DFT results

r²SCAN+SOC predicts that CdSn3Se4 [P4/mmm] has a formation energy of -0.45 eV per atom.

r2SCAN gives orthorhombic CaLaIn4 [Imm2] a formation energy of -0.60 eV per atom.